Calculated properties

- MgIn2Sn5 in Imm2: r2SCAN meta-GGA In 5s PDOS at E_F (states/eV/In atom) 0.16, In 5p PDOS at E_F (states/eV/In atom) 0.30, Sn 5s PDOS at E_F (states/eV/Sn atom) 0.083, Sn 5p PDOS at E_F (states/eV/Sn atom) 0.45
- Sc-Cu-Ag compound Sc2Cu3Ag in P4mm, no. 99: r2SCAN meta-GGA Sc 3d PDOS at E_F (states/eV/Sc atom) 0.53, Cu 3d PDOS at E_F (states/eV/Cu atom) 0.039, Ag 4d PDOS at E_F (states/eV/Ag atom) 0.023